Q: What does HSE06 hybrid DFT give for Sb incorporated on the Sr sublattice (Sb_Sr) in Aurivillius-phase Ta2Bi2SrO9 (Cmc2_1) (remark: this charge state isn't settled)?
A: The r_min(Sb–O), charge state q = +3 is 1.97 Å, the Sb off-site displacement, q = +3 is 0.66 Å, the r_min(Sb–O), charge state q = +1 is 2.04 Å and the Sb off-site displacement, q = +1 is 0.54 Å.

Q: What does r2SCAN meta-GGA give for Sb incorporated on the Zr sublattice (Sb_Zr) in baddeleyite (ZrO2)?
A: The r_min(Sb–O), charge state q = +1 is 1.98 Å, the Sb off-site displacement, q = +1 is 0.09 Å, the r_min(Sb–O), charge state q = -1 is 2.05 Å and the Sb off-site displacement, q = -1 is 0.15 Å.